{"formula": "PrBO3", "sg": "Pnma", "xc": "the study of doping limits (r2SCAN, against HSE06's band edges)", "Fermi-level limit for hole doping, measured upward from the top of the valence band [eV]": 0.85}